Computed values

A thin (100)-oriented layer of Ga<sub>2</sub>O<sub>3</sub> (≈12 Å thick, Ga → In substitution at the outermost Ga sites) was studied in HSE06@PBE, where its ionization energy equals 7.9 eV.